First-principles data

When monoclinic Ga<sub>2</sub>InBSb<sub>3</sub>P [Cm] ((010) plane strained biaxially by +2%, remaining dimensions unchanged) is calculated with DFT-r2SCAN, the lowest optical phonon at the zone centre (negative if imaginary) is 41.09 cm⁻¹.

When orthorhombic ordered Hg<sub>0.5</sub>Zn<sub>0.5</sub>Te [Pmc2<sub>1</sub>] is calculated with SCAN0, the theoretical smallest direct gap is 1.666 eV.

We ran Stillinger-Weber (force field) on orthorhombic ordered Zn<sub>0.4</sub>Cd<sub>0.6</sub>S<sub>0.2</sub>Se<sub>0.8</sub> [Imm2] ((001) plane strained biaxially by +1.5%, remaining dimensions unchanged) (remark: without LO-TO splitting) and found that its highest zone-center phonon frequency is 358 cm-1.

When monoclinic ZnSn<sub>2</sub>PbTe<sub>4</sub> [C2/m] is calculated with DFT-PBEsol, the volume is 29 Å³/atom.

We ran DFT-PBEsol on hexagonal GaGe<sub>5</sub> [P-6m2] and found that its volume is 18 Å³/atom.

When hexagonal AlGaInN<sub>3</sub> [P6<sub>3</sub>mc] is calculated with DFT-r2SCAN, the formation energy is -0.7 eV/atom.

We ran DFT-HSE06 on monoclinic ordered Mg<sub>0.25</sub>Zn<sub>0.75</sub>S<sub>0.5</sub>Se<sub>0.25</sub>Te<sub>0.25</sub> [Pm] (remark: doubtful: it includes the strain energy of another functional's geometry) and found that its energy of mixing from Zn4S2SeTe and Mg4S2SeTe in the Pm structure is 35.06 meV/atom.

When cubic ordered Ge<sub>0.125</sub>Si<sub>0.875</sub> [P-43m] (uniaxial strain ∥ [111]: +2.4%, transverse dimensions constant) is calculated with B1WC, the theoretical smallest direct gap is 0.998 eV.

When trigonal AlIn<sub>2</sub>N<sub>2</sub>As [P3m1] is calculated with DFT-PBEsol (remark: without LO-TO splitting), the highest zone-center phonon frequency is 701 cm-1.

We ran PET-OMat-S (machine-learned potential) on tetragonal dilithium cyanamide (Li<sub>2</sub>CN<sub>2</sub>) [I4/mmm] and found that its mean lattice thermal conductivity at 300 K is 13.65 W/(m K), its lattice thermal conductivity across the c axis at 300 K is 13.88 W/(m K), its lattice thermal conductivity along the c axis at 300 K is 13.20 W/(m K) and its mean lattice thermal conductivity at 300 K with a single isotope of each element is 13.86 W/(m K).

When orthorhombic PdKRbBr<sub>4</sub> [Pmmm] (under 3 GPa pressure) is calculated with DFT-HSE06 (remark: without LO-TO splitting), the highest zone-center phonon frequency is 263 cm-1.

We ran HISS on hexagonal Ga<sub>4</sub>MgSr [P-6m2] and found that its volume is 21 Å³/atom.

We ran DFT-PBEsol on cubic ZnBe<sub>3</sub>Te<sub>4</sub> [P-43m] and found that its mean electronic relative permittivity is 7.904, its long-wavelength refractive index (mean over directions) is 2.811 and its birefringence (extraordinary less ordinary index) is 0.000.

We ran HSE06+D3(BJ) on SbN2F5 [Immm] (remark: without LO-TO splitting) and found that its highest zone-center phonon frequency is 2481 cm-1.

When hexagonal PtMoSe<sub>4</sub> [P-6m2] is calculated with r²SCAN+rVV10 (remark: without LO-TO splitting), the highest zone-center phonon frequency is 334 cm-1.

We ran DFT-r2SCAN on zinc-blende cadmium(II) selenide (uniaxial strain ∥ [111]: -2.4%, transverse dimensions constant) and found that its theoretical smallest direct gap is 1.005 eV. When unstrained CdSe (sphalerite, F-43m) is measured, the band gap is 1.7 eV (300 K, direct).

We ran DFT-PBEsol on trigonal TiWS<sub>3</sub>Te [P3m1] and found that its density of states within about 0.2 eV of the Fermi level is 0.435 states/eV per atom and its largest spin moment on one atom is 0.000 μB.

When tetragonal ordered Hf<sub>0.5</sub>Ti<sub>0.5</sub>SiS<sub>4</sub> [I-4m2] is calculated with DFT-PBEsol (remark: doubtful), the static dielectric constant is 19.

We ran DFT-r2SCAN on orthorhombic dimagnesium silicate (Mg<sub>2</sub>SiO<sub>4</sub>) [Cmc2<sub>1</sub>] (under biaxial strain of +2.4% in the (001) plane) and found that its longest distance from Mg to its first shell of neighbours is 2.128 Å and its strain normal to the (001) plane is -1.195 %.

We ran DFT-r2SCAN on cubic ordered Mg<sub>0.75</sub>Zn<sub>0.25</sub>O [Pm-3m] (under biaxial strain of +2% in the (001) plane) and found that its mean lattice thermal conductivity at 300 K is 18.30 W/(m K), its lattice thermal conductivity across the c axis at 300 K is 17.41 W/(m K), its lattice thermal conductivity along the c axis at 300 K is 20.08 W/(m K) and its mean lattice thermal conductivity at 300 K with a single isotope of each element is 18.82 W/(m K).

When tetragonal Al<sub>5</sub>Rh<sub>3</sub>Ru<sub>2</sub> [P4/mmm] is calculated with DFT-r2SCAN, the volume is 13 Å³/atom.

When rhombohedral zinc fluorozirconate (ZnZrF<sub>6</sub>) [R-3] (uniaxial strain ∥ [0001]: -1.6%) is calculated with PET-OMAD-S (machine-learned potential), the energy relative to the unstrained cell is 0.557 meV/atom and the uniaxial stress, positive in tension is -0.697 GPa.

We ran DFT-r2SCAN on tetragonal ordered Ba<sub>0.5</sub>Ca<sub>0.5</sub>Eu<sub>2</sub> [P4/mmm] and found that its formation energy is 0.0 eV/atom.

We ran PBEsol+D3 on B7PSb6 [I-4m2] (remark: doubtful: the gap is so narrow that the bands may be crossed or inverted) and found that its theoretical band gap is 0.1 eV.